Computed values

crystal; space group; case; theory; remark; result
spinel ZnCo2S4; -; +2% uniaxial strain parallel to [001]; PBEsol; -; "E_strain 2.267 meV/atom; uniaxial stress (+ tensile, − compressive) 2.529 GPa"
Co2Ag2AlAs; P3m1; +1.5% uniaxial strain along [0001]; optB86b-vdW; doubtful; largest local magnetic moment (spin contribution) 0.000 μB